[DD-RSH-CAM] sphalerite zinc telluride, Zr replacing Zn (Zr_Zn): d_NN(Zr–Zn) at q = -1 = 2.83 Å, Zr displacement from the ideal lattice site, charge state -1 = 2.57 Å